We ran PBEsol on adsorbed atomic Cl on the (110) surface of AlRu [Pm$\bar{3}$m, No. 221] (unreconstructed vicinal (5 4 $\bar{1}$) surface, steps along [1$\bar{1}$1], 10.9 Å terraces, one Cl per 10.3 Å of step, Cl at the step bonded to 1 step-edge Al and 1 step-edge Ru) (remark: not checked against measurements) and found that its energy relative to the best terrace site, lower of 2 distinct values is -0.23 eV and its energy relative to the best terrace site, higher of 2 distinct values is -0.20 eV.
We ran DD-PBE0 on HSE06 geometries on Ru on Zr's site in monoclinic ZrO2 [P21/c] (charge -3, spin 1/2, about C1 symmetry, nucleus: Ru with 4 O at 1.98 to 2.13 Å and 2 Zr at 2.68 to 2.79 Å, part of the defect and with the most spin) (remark: transition-metal guests' couplings missed their lab check; this charge is never the stable one; the orbital term is left out, and may be large) and found that its ¹⁰¹Ru isotropic hyperfine constant is 42.5 MHz and its axial HFC constant b for Ru-101 (A$_{parallel}$ = a + 2b) is 33.1 MHz.
We ran r²SCAN on r²SCAN+rVV10 geometries on a surface N atom (bonded to H and 2 Si; 0.3 Å below the adsorbate-free surface's top heavy atom) beside reacted AsH3 (split into AsH (on N and Si), H (on Si) and H (on N)) on pristine (0001) facet of β-phase Si$_3$N$_4$ (surface coverage 0.67 nm⁻²) (remark: the surface is metastable, as it has a lower form; other products may be lower) and found that its Bader charge on N in the ground state is -1.97 e and its net Bader charge of the core-ionized nitrogen atom, core-hole charge included is -1.54 e.
When S on O's site next to Sr on Hf's site in monoclinic HfO2 [P21/c] (charge -1, spin 1/2, on the O site with 3 Hf at a mean 2.08 Å, about C1 symmetry, nucleus: O with 3 Hf at 2.09 to 2.15 Å, 2.56 Å from the atom with the most spin) is calculated with r²SCAN on HSE06 geometries (remark: this charge is never the stable one; in a test radical the isotropic part was over 25% off the all-electron value), the ¹⁷O hyperfine coupling (A$_{xx}$ + A$_{yy}$ + A$_{zz}$)/3 is -11.8 MHz and the anisotropic ¹⁷O hyperfine coupling constant b (A∥ = a + 2b) is -7.08 MHz.
When the reaction Si-H* + InEt3 → Si-InEt2* + C2H6 (ligand exchange on a hydrogen-ended surface) on Si(100)-2×1 fully terminated by H–Si–Si–H dimers (simulation cell of area 1.18 nm²) is calculated with rev-vdW-DF2//r²SCAN+rVV10 (remark: not checked against measurements), the activation energy from the adsorbed state is 0.83 eV, the E(TS) − E(separated reactants) is 0.14 eV, the E$_a$,rev (from adsorbed products) is 1.77 eV and the overall E$_a$ (max. rise from any state to a later state, incl. desorption) is 0.83 eV.
We ran LAK on r²SCAN geometries on a Ga atom (bonded to 5 O; 3.54 Å from the defect) at an O vacancy holding one H (charge -1; as H on metal; the missing O was bonded to 3 In and 1 Ga; nearest metals In at 1.9 Å, Ga at 2.1 Å, In at 2.1 Å, In at 2.6 Å and In at 3.3 Å) in amorphous InGaO_x (In/Ga = 2/1) (remark: such values missed their lab check; a learned potential made the glass; the structure isn't a minimum in HSE06; it may ionize in a larger cell; metals trap two of the electrons, and in HSE06 such forms are almost never as stable as charge +1) and found that its ⁷¹Ga quadrupole coupling constant (C_Q) is 15.7 MHz.
When the HfCl$_2$F$_2$···HF precursor complex on the gas-phase protolysis pathway to HfClF$_3$ + HCl (spin multiplicity 1) is calculated with ωB97X-D3(BJ), the r(H–Cl) for the bond made in the reaction is 2.31 Å and the Mayer bond order of the H–Cl bond formed in the reaction is 0.07.
When an F atom (bonded to 2 Cu of the surface; F-surface Cu 2.01 Å) of reacted SF6 (split into F3S (with no bond to the surface) and 3 × F (on Cu)) on bare (100)-oriented copper surface (surface coverage 0.99 nm⁻²) is calculated with r²SCAN on r²SCAN+rVV10 geometries (remark: other products may be lower), the Bader charge on F in the ground state is -0.73 e, the net Bader charge of the core-ionized fluorine atom, core-hole charge included is -0.07 e and the adsorbate Bader electron gain in the core-hole state (overstates charge transfer) is 0.38.
When the aqueous cleavage of the Si-O bond of Si(OH)2F-OSiH3 (a cluster model of SiO2) by H3PO4 (6 further explicit waters, etchant at 1 mol/L, associative path) is calculated with r²SCAN-D4/SMD//B3LYP-D4 (remark: this method missed its lab check), the maximum Gibbs energy rise from the reactants or any minimum to a later transition state at 25 °C is 55.9 kJ mol⁻¹ and the decadic logarithm of the Eyring–Polanyi rate per bond in s⁻¹ at 25 °C with etchant at 1 mol dm⁻³ is 3.0.
We ran optB88-vdW//rev-vdW-DF2 on the surface reaction Al(C$_2$H$_5$)$_2$(ads) + NiCl$_2$(ads) → Al(C$_2$H$_5$)$_2$Cl(ads) + NiCl(ads) on Al-terminated Ni$_2$Al$_3$(10$\bar{1}$1) (remark: the same calculation in rev-vdW-DF2 missed its lab check; the saddle is only one stage's, and another may be higher; DFT didn't follow the whole path) and found that its E$_a$ relative to separately adsorbed reactants is 0.45 eV.
We ran PBEsol on a Pb monomer on Pt(111) (remark: the same calculation in r2SCAN+rVV10 missed its lab check on barriers) and found that its lowest-barrier direction's hop activation energy is 0.133 eV.
We ran rev-vdW-DF2 on an ordered monolayer of the sulfonic acid C10H5F17O3S (R-SO3H → RSO3* + H*, R = 1H,1H,2H,2H-perfluorodecyl, H* on a surface anion) on clean rutile GeO$_2$ (110) surface (2.8 × 10¹⁴ molecules/cm², 1 per cell) (remark: this kind of calculation missed its lab check; sensitive to the slab's thickness; such changes were mostly too negative) and found that its work function change upon coating (vacuum level shift, no band bending) is -0.98 eV.
We ran harmonic transition-state theory on r²SCAN+rVV10//rev-vdW-DF2 on the reaction Al(CH2CHCH2)(CH3)2* → Al(CH2CHCH2)(CH3)* + CH3* on Al-terminated NiAl(100) (remark: the same calculation in rev-vdW-DF2 missed its lab check on barriers) and found that its decadic logarithm of the forward rate coefficient in s⁻¹ at 200 °C is 9.9, its decadic logarithm of the forward rate coefficient in s⁻¹ at 300 °C is 10.4, its decadic logarithm of the forward rate coefficient in s⁻¹ at 400 °C is 10.8, its log₁₀(k_−1/s⁻¹), reverse step, per site with θ = 1 for each reacting adsorbate, T = 300 °C is 7.1 and its reactive sticking coefficient at 300 °C (log10) is 0.0.
When a pair made of Al replacing Hf and La replacing Hf (AlHf–LaHf) in HfO$_4$Zr [Pc, No. 7] (polar orthorhombic phase, Hf and Zr in alternate (001) planes, charge -2, atom: O with 1 Al at 1.85 Å, 1 Zr at 2.04 Å and 1 La at 2.31 Å, 1.8 Å from the defect) is calculated with r2SCAN, the ground-state Bader charge of O is -1.43 e and the Δq$_{Bader}$(O) relative to the pristine bulk is -0.11 e.
We ran r²SCAN+rVV10//rev-vdW-DF2 on the splitting of surface-bound SiF$_4$ into surface-bound SiF$_3$ and one fluorine adatom on the silicon/titanium-terminated (131) face of C54 TiSi$_2$ (a-axis shortest, c-axis longest) (remark: not checked against measurements) and found that its energy change of the surface reaction, each species adsorbed on its own is -1.44 eV.
When a bilayer of GaSe-type GaInTe2 (Te-Ga-In-Te from the bottom) in AbbA BccB stacking (sites labeled bottom to top, uppercase for anions and lowercase for cations) is calculated with rev-vdW-DF2 with spin-orbit coupling (remark: not checked against measurements), the calculated energy gap is 0.66 eV.